Computed values

SevenNet-l3i5 (machine-learned potential) run on bcc iron, Nb on a lattice site, sublattice concentration 1/32 finished: substitution energy = 0.61 eV
DFT (PBEsol) run on AlSc2N3 (Immm), Hg substitutional on Al, biaxially strained by -1.5% in the (001) plane ({110} in cubic notation), substituted fraction 1/5 (remark: doubtful) finished: computed maximum bandgap in the neighbourhood of the Fermi energy = 0.396 eV